DFT results

crystal  space group  system  functional  remark  result
WSi2  -  (2 1 -3) surface, C11b structure, unreconstructed, vicinal to (110)  RPBE on rescaled PBEsol geometries  not checked against measurements  work function 4.16 eV
Cu$_{2}$O(100) with 5.6 bridging OH/nm² (model of native copper oxide)  -  reaction O-H* + HfCpCl3 → O-HfCl3* + CpH (HfCpCl3 = trichloro(cyclopentadienyl)hafnium), lateral cell area: 1.43 nm²  rev-vdW-DF2//r2SCAN+rVV10  r2SCAN+rVV10 missed its lab check on barriers; includes a rearrangement of the surface  activation barrier (from the adsorbed state) 1.00 eV
thermal ALD of Mo on Mo(110) from Mo(CH2CHCH2)Cp(CO)2, then O3, then H2  -  doses: 10 Pa for 2 s then 100 Pa for 10 s then 100 Pa for 10 s, with 5 s purges  a mean-field microkinetic model on rev-vdW-DF2 (worse than guessing on published processes)  this model missed its lab check; the precursor already loosens a ligand as it lands; the model has no sink for the precursor's carbon, so any that stays limits growth; saturation is unsure, as dense layers rebuild the surface; rests on which adsorbates are assumed to crowd each other; the precursor may go on decomposing, so the real window may end far lower; the film may be impure  lowest temperature of the ALD window (scanned from 50 to 400 °C) 325 °C
HfFCl$_{2}$ + F⁻ channel of DEA to gaseous HfF$_{2}$Cl$_{2}$  -  -  r2SCAN-D4//ωB97X-D3(BJ)  not checked against measurements  thermochemical threshold energy at 0 K 3.59 eV
reaction Rh(cod)Cp(g) + 1/2 CH3OH(g) → Rh(s) + cod(g) + CpH(g) + 1/2 HCHO(g)  -  cod: 1,5-cyclooctadiene  r2SCAN+rVV10//rev-vdW-DF2  this method missed its lab check, putting depositions too far uphill  electronic reaction energy 1.02 eV; reaction free energy with each gas at 1 bar (200 °C) 0.04 eV; reaction free energy with each gas at 1 bar (300 °C) -0.14 eV; reaction free energy with each gas at 1 bar (400 °C) -0.33 eV
an O vacancy with added N near the interface of amorphous Al2O3 on amorphous In3GaZn2O8  -  6.7 Å into the amorphous In3GaZn2O8 from interface 2  r2SCAN  one site in one model; a metastable level in HSE06; the glass itself may hold the carrier; includes a wider rearrangement of the stack; an unsure charge correction; the same calculation in HSE06 missed its lab check  transition level above valence band of amorphous In3GaZn2O8 (+4/+3) 0.83 eV
cubic LiMg$_{2}$Tl  Fm-3m  r2SCAN lattice parameters and atomic positions  HSE06 + Boltzmann transport with a constant mean free path  the same calculation in r2SCAN missed its lab check; the lattice has imaginary phonons at 295 K in one or more functionals  ordinary weak-field Hall coefficient at 295 K (negative if electron-like) -0.352 ×10⁻¹⁰ m³/C
gaseous MoCl4(PMe3)  -  name: tetrachloro(trimethylphosphine)molybdenum  ωB97M-V without VV10//ωB97X-D3(BJ)  not checked against measurements  mean static electronic polarizability 24.6 Å³
LaB2C2  P4/mbm  r2SCAN structure  PBEsol + Boltzmann transport with a constant relaxation time  the same calculation in r2SCAN missed its lab check on Hall coefficients for a constant mean free path  ordinary weak-field Hall coefficient at 295 K (negative if electron-like) (field along a) -2.49 ×10⁻¹⁰ m³/C; ordinary weak-field Hall coefficient at 295 K (negative if electron-like) (field along c) -3.32 ×10⁻¹⁰ m³/C; ordinary weak-field Hall coefficient at 295 K (negative if electron-like) (averaged over directions) -2.76 ×10⁻¹⁰ m³/C
low-density amorphous InGaZnO$_{4}$ (5.53 g/cm³)  -  In atom (bonded to 6 O at 2.11 to 2.32 Å) (the higher in coupling of 2 such), quenched structure 5, no defects  r2SCAN with semicore states  such values missed their lab check, which had only other elements; a learned potential made the glass; the sign means little, as η is near 1  quadrupole coupling C_Q of ¹¹⁵In -153 MHz
a-HfO$_{2}$ (6.7 OH/nm²)  -  reaction [C2H5O]* + HfI4 → I* + [C2H5O]HfI3 at a full inhibitor layer of ethanol (bound by EtOH + OH* → C2H5O* + H2O; 5.9 per nm²), less one molecule per cell,, 1.19 nm² surface unit cell, gas-phase pressure of 10 Pa  transition-state theory on HSE06-D3(BJ)//r2SCAN+rVV10  not checked against measurements; in the adsorbed product the ligand only bridges to the surface; one patch of a glass that a learned potential made; with estimated vibrations  Arrhenius activation energy of desorption of the gaseous product (250 °C) 1.29 eV; log10 of the rate constant of desorption of the gaseous product in s⁻¹ (250 °C) 7.7
Si(100)-(2×1), with one Cl on each dimer atom  -  etch step (*Si)SiCl3 → *SiCl + SiCl2(g) (SiCl2 leaving; once the site has reacted with 2 Cl2; Ge in place of one of the site's Si neighbours), 1.18 nm² cell  transition-state theory on r2SCAN+rVV10  this method missed its lab check on barriers; includes the strain of a crowded layer  log10 of the rate constant of crossing the barrier in s⁻¹ (25 °C) -2.4; log10 of the rate constant of crossing the barrier in s⁻¹ (250 °C) 4.3; log10 of the rate constant of crossing the barrier in s⁻¹ (600 °C) 7.8
gaseous InF3(CO)  -  -  PBE0-D3(BJ)  -  dipole moment 2.99 D; HOMO energy -10.67 eV; computed HOMO-LUMO gap 7.90 eV; zero-point energy 31.4 kJ/mol; standard entropy at 298 K 385 J/(mol K); harmonic wavenumber of the strongest infrared band 619 cm-1
beta-SiC  -  beryllium on the carbon site (Be$_{C}$), 1E20 defects/cm3 of charge +4, Be shifted off its lattice site (interstitial-like, adjacent vacancy), phonon scattering by carriers not included  PBEsol (partly with r2SCAN force constants) + T-matrix and Boltzmann transport  the same calculation in r2SCAN missed its lab check on dopants that give free carriers; the defect's scattering is probably a little low; may not be converged in the phonon mesh; from a small supercell, whose images affect the defect strongly  reduction of the lattice thermal conductivity at 300 K 57 %; added thermal resistivity at 300 K 2.8 m K/kW
Si(001)-(2×1):H with one As atom immediately below the reaction site, which is itself not part of the H coverage  -  reaction Cl* + H* → HCl(g) (recombinative desorption) at neighbouring atoms of two dimers in one row (Si-Cl and Si-H), 2.36 nm² slab cell  HSE06-D3(BJ)//r2SCAN+rVV10  not checked against measurements; its electronic state is in doubt  reaction energy (to the separated products) 2.08 eV; reaction energy (to the adsorbed products, before desorption) 1.79 eV
tetragonal Li$_{2}$LaTa$_{2}$O$_{7}$  I4/mmm  r2SCAN lattice parameters and atomic positions  r2SCAN + SOC  -  product ρλ of resistivity and mean free path (constant mean free path, along a) 26.3 ×10⁻¹⁶ Ω m²; product ρλ of resistivity and mean free path (constant mean free path, along c) 34400 ×10⁻¹⁶ Ω m²; product ρλ of resistivity and mean free path (constant mean free path, from the conductivity's mean over directions) 39.5 ×10⁻¹⁶ Ω m²
NbIrSi  Pnma  r2SCAN structure, axes b < a < c  LAK  -  ballistic conductance per area (across the (111) plane) 0.166 ×10¹⁵ S/m²
N dangling bond (backed by three Ga) with added H near the interface of SiO2 on the polar faces of GaN  -  1.1 Å deep in GaN, interface 2, N-face (000-1) GaN/SiO$_{2}$  HISS  one site in one model; a lower structure may be missing; not checked against measurements  binding energy (positive if bound) relative to a free H atom (charge 0 before and after) 5.01 eV; binding energy (positive if bound) relative to a free H atom (Fermi level at the VBM of GaN) 5.01 eV; binding energy (positive if bound) relative to a free H atom (Fermi level at mid-gap of GaN) 5.01 eV; binding energy (positive if bound) relative to a free H atom (Fermi level at the CBM of GaN) 3.10 eV
clean copper (111) surface  -  reaction [C2F3O2]* + HfCp(NMe2)3 → NMe2* + [C2F3O2]Hf(C5H5)(NMe2)2* (HfCp(NMe2)3 = (cyclopentadienyl)tris(dimethylamido)hafnium) at a full inhibitor layer of CF3COOH (bound by CF3COOH → C2O2F3* + ½ H2; 6.1 per nm²), less one molecule per cell,, lateral cell area: 1.48 nm²  rev-vdW-DF2//r2SCAN+rVV10  not checked against measurements; from a constrained structure, not a true saddle  transition-state energy (relative to the separated reactants) 1.23 eV
a-SiO$_{2}$ (4.1 OH/nm²)  -  reaction O-H* + Ru(PhEt)(Et-chd) → O-Ru(Et-chd)(PhEt·H)* (Ru(PhEt)(Et-chd) = (1-ethyl-1,4-cyclohexadiene)(ethylbenzene)ruthenium), lateral cell area: 1.45 nm²  HSE06-D3(BJ)//r2SCAN+rVV10  r2SCAN+rVV10 missed its lab check on barriers; a lower path may exist; an approximate top, which may be no true saddle; one patch of a glass that a learned potential made; the adsorbed and transition states count from slightly different forms of the surface; the slab has a lower form  activation barrier (from the adsorbed state) 1.36 eV
I in place of one Al atom in the top plane of the Al/Sc-terminated Al3Sc(111) surface  -  I relaxes off the site  rev-vdW-DF2  -  height of I above the clean surface's top atoms 1.32 Å; displacement of I from the lattice site 1.32 Å; distance from I to the nearest Sc 3.14 Å; distance from I to the nearest Al 3.35 Å; Bader charge of I -0.65 e; largest displacement of a host atom 0.20 Å
gas-phase reaction Co(C2Me2)(CO)2(NO) → Co(C2Me2)(CO)(NO) + CO  -  C2Me2: 2-butyne  a collision-limit estimate on r2SCAN-D4//PBE0-D3(BJ)  not checked against measurements; the functionals disagree widely; the program warned about an electronic state  log10 of an upper bound on the high-pressure rate constant in s⁻¹ (200 °C) 6.3; log10 of an upper bound on the high-pressure rate constant in s⁻¹ (300 °C) 8.2; log10 of an upper bound on the high-pressure rate constant in s⁻¹ (400 °C) 9.5
β-Si3N4(0001) with 6.0 NH2 and 6.0 NH per nm²  -  band of the bend of NH bonded to two Si (mixed with the wag of NH2 bonded to Si; the lower in wavenumber of 2 such; 9 modes per cell), 1.5 nm² cell  PBEsol  such values missed their lab check in r2SCAN+rVV10  harmonic wavenumber (intensity-weighted mean) 828 cm-1
wurtzite-type GaN doped with beryllium on 4.17% of the cation sites and oxygen on 4.17% of the anion sites  -  stress-free, Ga$_{46}$Be$_{2}$N$_{46}$O$_{2}$ SQS supercell, one configuration  LDA  the same calculation in r2SCAN+rVV10 missed its lab check  optical permittivity perpendicular to c 5.55; optical permittivity along c 5.71
amorphous Al2O3 with 7.2 OH per nm²  -  reaction SiHCl3 → SiHCl2* + Cl*, 1.11 nm² cell  r2SCAN+rVV10  this method missed its lab check on barriers; one patch of a glass that a learned potential made; other bonds change too; the slab has a lower form  transition-state energy (relative to the separated reactants) -0.84 eV
gallium zinc oxide (amorphous, 1 Ga per 1 Zn)  -  O atom (bonded to 3 Ga; 2.62 Å from the defect) at an O vacancy holding one H (charge +1; as H on metal; the missing O was bonded to 3 Ga; nearest metals Ga at 1.7 Å, Ga at 2.0 Å, Ga at 2.7 Å, Zn at 3.2 Å and Zn at 3.2 Å)  LAK on r2SCAN geometries  such values missed their lab check; a learned potential made the glass  quadrupole coupling C_Q of ¹⁷O 5.75 MHz
cubic RhAl  Pm-3m  free-standing (100) nanofilm (thickness 1.04 nm), 7-atomic-layer slab, Al termination on both surfaces, 300 K, current ∥ [011]  PBEsol on rescaled r2SCAN geometries  not checked against measurements; the relaxation wasn't fully converged; functionals differ widely on its moments  ballistic conductance per width (Fermi level shifted by -0.2 eV) 6.26 G₀/nm; ballistic conductance per width (Fermi level shifted by -0.1 eV) 8.12 G₀/nm; ballistic conductance per width (Fermi level shifted by +0.1 eV) 12.8 G₀/nm; ballistic conductance per width (Fermi level shifted by +0.2 eV) 13.7 G₀/nm
C–Sb pair (neutral atoms, isolated)  -  lowest state found, referenced to the free atoms  scalar-relativistic LDA  not checked against measurements; the basis may hold a barely bound electron too tightly  interaction energy (0.15 Å apart) 10039.1 eV
cleavage of hydrogen from surface-bound CHNH$_{2}$, with CHNH and H both staying adsorbed, on Al$_{3}$Ti(110) terminated by aluminum  -  -  optB88-vdW//rev-vdW-DF2  the same calculation in rev-vdW-DF2 missed its lab check  activation barrier from the adsorbed reactant 0.92 eV
SiCl2CH3(ads) → SiClCH3(ads) + Cl(ads) on NiSi(111) with mixed Ni/Si termination  -  -  r2SCAN+rVV10//rev-vdW-DF2  not checked against measurements  reaction energy (each species adsorbed separately) -0.61 eV
AlN(10-10) passivated with one NH$_{2}$ group on every outermost Al and one H atom on every outermost N  -  band of the rock of NH2 bonded to Al (mixed with the wag of NH2 bonded to Al; bend of NH bonded to Al and Hf; the lower in wavenumber of 2 such; one mode per cell) at the reacting site after the step N-H* + Hf(NMe2)4 → N-Hf(NMe2)3* + HNMe2, lateral cell size 0.9 nm²  r2SCAN+rVV10  noisy force constants; the product may have lower forms; less sure, as it couples to atoms that were held  harmonic wavenumber 658 cm-1
clean tungsten (110) surface  -  HfCl4 adsorbed on a full inhibitor layer of benzaldehyde (bound by benzaldehyde → C7H5O* + ½ H2; 2.0 per nm²), less one molecule per cell,, 1.48 nm² surface unit cell, gas-phase pressure of 10 Pa  transition-state theory on r2SCAN+rVV10  not checked against measurements; with estimated vibrations  log10 of the equilibrium fractional coverage by the intact molecule, ignoring reactions (250 °C) 0.0